Calculated properties

ωB97X-D3(BJ) predicts that gaseous ClF4 (name: chlorine tetrafluoride) has a net Hirshfeld charge on the Cl atom of 0.57 e, a per-atom F Hirshfeld charge of -0.14 e, a Hirshfeld Nα − Nβ for the Cl atom of 0.34 and a spin population (Hirshfeld) of each fluorine atom of 0.17.

r²SCAN+rVV10 predicts that one H2O molecule in porous organosilicate glass (SiCOH) with two methyl groups to three Si (modelled as Si27C18O45H54) (at one cell's bottleneck, centred 1.65 Å from the nearest atom of the undisturbed glass, closest contact H to H 2.36 Å, at the transition state) (remark: the glass is a bond-switching model; a lower path may be missing) has a harmonic wavenumber ν̃ of the highest-frequency guest mode in a rigid glass matrix of 3860 cm⁻¹, an ω_harm of the guest (2nd highest mode, fixed host) of 3750 cm⁻¹, an ω_harm of the guest (3rd highest mode, fixed host) of 1620 cm⁻¹, a 4th highest harmonic frequency from the guest-only partial Hessian of 310 cm⁻¹, a 5th highest harmonic frequency from the guest-only partial Hessian of 240 cm⁻¹ and a 6th highest harmonic frequency from the guest-only partial Hessian of 210 cm⁻¹.